DFT results

| Compound | Symmetry | Functional | Elastic constant C33 [GPa] | Elastic constant C44 [GPa] | Poisson's ratio (Hill average) | Longitudinal speed of sound in a polycrystal [km/s] | Transverse speed of sound in a polycrystal [km/s] | Elastic Debye temperature [K] |
|---|---|---|---|---|---|---|---|---|
| Pd$_{5}$Sn | R32 | PBEsol | 290.3 | 40.06 | 0.375 | 4.669 | 2.090 | 282.8 |
| V$_{5}$W$_{4}$Ru | P4/mmm | PBEsol | 449.5 | 72.80 | 0.343 | 5.512 | 2.695 | 374.2 |